Formula & Space group & System & Theory & Remark & Result \\
\hline
ordered Mg0.5Zn0.5Ga3 & P4/mmm, no. 123 & gallium-site aluminum (next to 8 Ga, 2 Mg and 2 Zn), 1 of 24 replaced & r²SCAN & - & electronic DOS in a window of about ±0.4 eV centered on the Fermi energy 0.343 states/eV per atom \\
LiLuSe2 (lithium lutetium selenide) & R-3m, no. 166 & - & HSE & - & lattice parameter a 3.986 angstrom; unit-cell edge length c 19.37 angstrom; crystallographic density Dx 6.353 g cm⁻³; mean NN distance 2.810 angstrom; avg. distance from Se to its 6 NNs 2.811 angstrom \\
Cd2HgSe2Te(010) surface & Cm, no. 8 & 6.6 Å thick & HSE & - & mean NN distance 2.641 angstrom; geometric slab thickness excluding atomic radii 4.953 angstrom; minimum interatomic distance 2.586 angstrom \\
InBSb2 & P3m1 & (11-20) surface, 4.0 Å film & BEEF-vdW & - & electron affinity χ 4.39 eV \\
Ba2SiO4 (barium orthosilicate) & P21/m, no. 11 & (010)-oriented surface, 5.7 Å thick & HSE12s & - & ionization potential (IP) 5.59 eV \\
Rb2CaZn2S4 (rubidium calcium zinc sulfide) & C2/m, no. 12 & (010)-oriented surface, 7.9 Å thick & HSE & - & ionization potential (IP) 4.88 eV \\
infinite-layer CaFeO2 & P4/mmm, no. 123 & - & r²SCAN & - & largest on-site spin moment 3.647 μ_B \\
Ag9ZnIn2 intermetallic & P4/mmm, no. 123 & indium-site tin, 1 of 4 replaced & r²SCAN & - & electronic DOS in a window of about ±0.4 eV centered on the Fermi energy 0.268 states/eV per atom \\
ordered Zn0.75Cd0.25SiAs2 & C2, no. 5 & - & PET-OMat-S (machine-learned potential) & - & Hill shear modulus 38.92 GPa; isotropic Young's modulus in the Voigt–Reuss–Hill (VRH) scheme 97.13 GPa; Γ-point frequency of the computational cell's topmost phonon branch 386.5 cm⁻¹; mixing enthalpy with respect to I-42d ZnSiAs2 and I-42d CdSiAs2 8.317 meV/atom; Hill-averaged Poisson ratio 0.248; longitudinal acoustic velocity (polycrystalline average) 5.009 km/s \\
AuGaSe2 (gold gallium selenide) & P42/m, no. 84 & - & r²SCAN+SOC & doubtful: it includes the strain energy of another functional's geometry & E_form -0.42 eV per atom \\
FeRh2Pt intermetallic & P4/mmm, no. 123 & neutral platinum vacancy, vs. pure elements, 32 atoms/cell & HSE & doubtful: it includes the strain energy of another functional's geometry & defect formation enthalpy ΔHf 2.96 eV \\
Mg2Ir3Zn3 intermetallic & Amm2, no. 38 & (010)-oriented surface, 5.9 Å thick & GGA-PBEsol & - & work function 4.81 eV \\
Pd3Ag2Hg2 intermetallic & C2/c, no. 15 & - & PET-MAD-S 1.6 (machine-learned potential) & - & cell volume per atom 17.1 Å³ per atom \\
HfIrGa5 intermetallic & P4/mmm, no. 123 & neutral gallium-on-iridium antisite, calculated in a cell of 28 atoms & GGA-PBEsol & - & electronic DOS in a window of about ±0.4 eV centered on the Fermi energy 0.341 states/eV per atom \\
Nb2VRu6Zn3 intermetallic & Immm, no. 71 & - & r²SCAN+SOC & - & E_form -0.31 eV per atom \\
ordered Ta0.2Nb0.8(001) surface & I4/m, no. 87 & 8.2 Å thick & HSE & doubtful: it includes the strain energy of another functional's geometry & γ_surf 2.42 J/m2 \\